Simulation summary

[r²SCAN+D3(BJ)] In2Ga4Te3S3, Sb substituting for Te (next to 3 Ga) in a sheet, 1 in 9 (remark: doubtful): energy of substitution = 1.5 eV
[revTPSS] tetragonal ZrWO4 (I41/amd), Nb substituting for Zr (Nb_Zr), 1/4 substitution: electronic density of states near the Fermi level (within about 0.4 eV) = 0.803 states/eV per atom